Calculated properties

- C15 ZrIr2 (111) surface: r2SCAN surface energy σ 2.37 J m-2
- Cu2HgSnTeS3 in Cm: r2SCAN calculated E_g 0.00 eV
- Mg3V2O8 in Cmce, Mn on V's site: r2SCAN, against HSE06's band edges donor depth below E_c 3.52 eV, energy of the defect's acceptor level (E_VBM = 0) 3.57 eV, depth ΔE of the deepest defect level from the closer of E_c and E_v 1.44 eV, defect emission peak energy 2.66 eV, classical capture barrier height in the configuration coordinate diagram 2.08 eV
- EuYIn (10-12) surface in P63/mmc: r2SCAN E_ad (intact N2, r2SCAN) -2.80 eV
- Ta3W2 (105) surface in I4/mmm: PBEsol surface energy σ 3.03 J m-2
- Co2InGe in Fm-3m: r2SCAN theoretical density 9.36 g/cm^3, ΔE vs. competing phases 257 meV atom⁻¹, atomisation energy per atom 3.73 eV/atom, density of states at the Fermi energy 0.36 per eV per atom
- MnTi4S8 in P-3m1: r2SCAN+rVV10 (remark: the magnetic order is undecided) net magnetic moment μ 0.24 μB per atom
- alpha-hexacelsian (barium aluminosilicate): r2SCAN+U ΔSCF, scaled to measurement estimated position of the lowest-energy 4f–5d absorption of trivalent cerium 4.36 eV